Calculated properties

Calculations on In substituting for Sn in PbSnS2 in R-3m (1 in 7) with optB88-vdW yield a ΔE_sub of 0.26 eV.